Simulation summary

HSE06 ΔSCF on r2SCAN+rVV10 geometries run on amorphous Al₂O₃ with a surface OH density of 7.2 nm⁻², surface Al atom (bonded to 5 O, and to O of the adsorbate; 2.0 Å below the adsorbate-free surface's top heavy atom) beside intact adsorbed HCHO, adsorbate coverage of 0.90 per nm² (remark: one small patch, and a learned potential made the glass; the surface is metastable, as it has a lower form; at best metastable, as a reacted form is lower) finished: core-level Al 2p3/2 binding-energy shift (relative to the substrate's own line) = 0.75 eV
PBEsol ΔSCF on r2SCAN+rVV10 geometries run on bare RuAl(110), surface Al atom (bonded to 6 Ru and Al, and to F of the adsorbate; 0.1 Å above the adsorbate-free surface's top heavy atom) beside reacted WF6 (split into F4W (on Al and Ru) and 2 × F (on Al and Ru)), coverage 1.00 per nm² (remark: its lab check passed, but had no case like this; other products may be lower) finished: core-level Al 2p3/2 binding-energy shift (relative to the substrate's own line) = 0.79 eV
r2SCAN ΔSCF on r2SCAN+rVV10 geometries run on pristine Cu(111), Al atom (bonded to 3 Br, and to 3 Cu of the surface) of intact adsorbed AlBr3, adsorbate coverage of 1.14 per nm² (remark: not checked against measurements) finished: core-level Al 2p3/2 binding-energy shift (relative to Al bonded to 3 Br in gaseous AlBr3, after adding the adsorbate-free surface's work function) = -3.47 eV, initial-state part of the Al 2p3/2 shift (relative to Al bonded to 3 Br in gaseous AlBr3, after adding the adsorbate-free surface's work function) = -0.71 eV, final-state (screening) part of the Al 2p3/2 shift (relative to Al bonded to 3 Br in gaseous AlBr3, after adding the adsorbate-free surface's work function) = -2.76 eV
HSE06 ΔSCF on r2SCAN+rVV10 geometries run on AlN(0001), with three F for every four top Al atoms, surface Al atom (bonded to F and 3 N; 1.7 Å below the adsorbate-free surface's top heavy atom; one of 2 alike) beside intact adsorbed HfCl4, coverage 1.00 per nm² (remark: its lab check passed, but had no case like this; the slab has an unscreened polarization field; the slab's own field lowers the top's lines by roughly 0.55 eV against the substrate's; a bond of the surface opens) finished: core-level Al 2p3/2 binding-energy shift (relative to the substrate's own line) = -0.30 eV